First-principles data

* bare TiN(100), surface Ti atom (bonded to 5 N, and to Pt of the adsorbate; 0.2 Å above the adsorbate-free surface's top heavy atom) beside intact adsorbed Pt(MeCp)Me3, coverage 0.86 per nm²: r2SCAN+rVV10 (remark: partly dissociated, with a bond stretched by over 18%) smallest bonded Ti–N distance 2.12 Å, maximum bond distance r_max(Ti–N) 2.29 Å, Ti–Pt bond length to the adsorbate 2.40 Å